| compound | space group | theory | V$_{zz}$(Cu) [×10²¹ V/m²] | η of the EFG at Cu | absolute value of eQV_zz/h at the copper nucleus [MHz] | maximum copper nuclear quadrupole resonance (NQR) frequency [MHz] | V$_{zz}$(F) [×10²¹ V/m²] | η of the EFG at F |
|---|---|---|---|---|---|---|---|---|
| silver bismuth copper fluoride (AgBiCu$_2$F$_8$) | I422, No. 97 | r2SCAN+U | -16.1 | 0.05 | 85.8 | 42.9 | 8.40 | 0.68 |